## RhNb, film with its surfaces parallel to the (110) planes, about 8 Å thick
DFT-PBEsol results
vacuum work function: 4.5 eV

## NbTiC₂ (R3̄m, no. 166), (101̄0) face, 3.6 Å film
DFT-PBE results
vacuum work function: 3.7 eV

## NbSiAs (P4/nmm, no. 129), (100) face, 8.7 Å film
DFT-PBEsol results
vacuum work function: 4.6 eV

## AgAl (P-3m1), (10-10) surface, 7.7 Å film
WC results
vacuum work function: 4.2 eV

## Cu₅W (P6₃22, no. 182), (101̄0) face, 7.7 Å film
DFT-PBE results
vacuum work function: 4.1 eV

## Mg3Sc, (111) film, about 8 Å thick, with Pt for the outermost Mg
revPBE results
vacuum work function: 3.5 eV

## PtVSi (F4̄3m, no. 216), (110) face, 4.1 Å film
DFT (LDA) results
vacuum work function: 4.5 eV

## NiSi2 (Fm-3m), (111) surface, 15.6 Å film
DFT (LDA) results
vacuum work function: 4.7 eV
measured: NiSi2 (Fm-3m): work function 5.03 eV

## ScTaC2 (R-3m), (11-20) surface, 4.8 Å film
RPBE results
vacuum work function: 3.4 eV

## Ga₃As₂Sb (I4̄m2, no. 119), (100) face, 6.2 Å film
DFT-PBEsol results
remark: doubtful
vacuum work function: 4.7 eV

## NaCl-type SnSe, (110) face, 6.3 Å film
DFT-PBE results
vacuum work function: 4.1 eV
measured: SnSe (Pnma): work function 3.9 eV

## Al2Cu (Pmmm), (110) surface, 6.5 Å film
DFT-PBEsol results
vacuum work function: 4.3 eV